First-principles data

| crystal | system | theory | shortest nonbonded distance from adsorbate F to surface Cu [Å] | largest change in Si-F bond length on adsorption [Å] |
|---|---|---|---|---|
| SiF4 on an otherwise clean Cu(100) surface | adsorbed as the whole molecule, 0.99 per square nanometre | r2SCAN+rVV10 | 2.96 | 0.004 |